Calculated properties

Hf6Sb2As, (10-10) film, about 13 Å thick (on the ordered crystal's own axes), with Zr for the outermost Hf by HSE06 -> density of states within about 0.2 eV of the Fermi level 0.475 states/eV per atom
KNaTeBr6 in P312, (11-20) surface, 14.7 Å film by PET-OMat-S (machine-learned potential) -> surface energy 0.18 J/m²
Ag2PbBr4 in C2/m, Cl substituting for Br (2-fold site), 1 in 16 by r²SCAN -> substitution energy -0.21 eV
B19 MoPt, (110) slab, 8.1 Å thick film by HSE06 -> work function 4.47 eV
HfCrAl₄ intermetallic in Pmma, neutral Cr vacancy (VCr), supercell size: 24 atoms, reference: pure elements by MACE-MPA-0 (machine-learned potential) -> formation energy -0.40 eV
yttrium tantalum nitride (Y₄TaN₅) in I4, (110) slab, 5.3 Å thick film by HSE06 -> density of states within about 0.2 eV of the Fermi level 0.410 states/eV per atom
Cu4Sn3Pb5 in P-43m by PET-OMat-S (machine-learned potential) -> shear modulus (Hill average) 16.60 GPa, Young's modulus (Hill average) 44.98 GPa, highest zone-centre vibration of the computed cell 127.2 cm⁻¹, energy of mixing from CuSn2 and CuPb2 in the Fm-3m structure 9.238 meV/atom, Poisson's ratio (Hill average) 0.355, longitudinal speed of sound in a polycrystal 2.822 km/s
Hf2VTe6 in C2/m by rVV10 -> lowest optical phonon at the zone centre (negative if imaginary) 41.22 cm⁻¹